Calculated properties

[DFT (PBEsol)] monoclinic ordered W0.5Mo0.5Ge0.75Si1.25 [Pm]: density of states within about 0.4 eV of the Fermi level = 0.174 states/eV per atom
[DFT (PBE)] orthorhombic Sc3Y2N5 [Immm]: volume = 12.9 Å³/atom